Computed values

Compound, Case, Method, Remark, Result
amorphous TiO2 surface with an OH density of 4.1 nm⁻², "reaction O-H* + MoO2Cl2 → O-MoO2Cl* + HCl at a full inhibitor layer of butylphosphonic acid (bound by BuPO3H2 + OH* → PC4H10O3* + H2O; 3.4 per nm²), 1.46 nm² of surface per supercell", r²SCAN+rVV10, an unconfirmed saddle; one patch of a glass that a learned potential made, Bader charge on the reacting H atom in the transition state 0.45 e; Bader charge on the reacting Mo atom in the transition state 2.60 e; Bader charge on the reacting Cl atom in the transition state -0.48 e
amorphous Al2O3 surface with an OH density of 7.2 nm⁻², "reaction O-H* + HfCp(OMe)3 → O-Hf(C5H5)(OMe)2* + MeOH (HfCp(OMe)3 = (cyclopentadienyl)trimethoxohafnium), 1.11 nm² of surface per supercell", r²SCAN+rVV10, one patch of a glass that a learned potential made; the slab has a lower form, Bader charge on the reacting H atom in the transition state 0.63 e; Bader charge on the reacting Hf atom in the transition state 2.55 e